Q: What does r2SCAN+rVV10 give for the reaction Si-O + H2S → Si-SH + H-O of one molecule with one Si-O bond in SiO2 glass (local geometry of one site selected for a low transition state: Si–O 1.64 Å, Si–O–Si 128°, 4 O nearest neighbours at the attacked Si, 2 Si at the leaving O) (remark: this method missed its lab check on reaction energies; a learned potential made the glass)?
A: The energy of the product minus that of the free molecule plus the empty glass is 0.21 eV.

Q: What does r2SCAN+rVV10//rev-vdW-DF2 give for the step Al(CH3)(ad) + H(ad) → CH4(ad) + Al(ad) on the Ru (10-15) facet (remark: this method puts whole depositions too far uphill)?
A: The ΔE_r (each adsorbed species calculated separately) is 0.16 eV.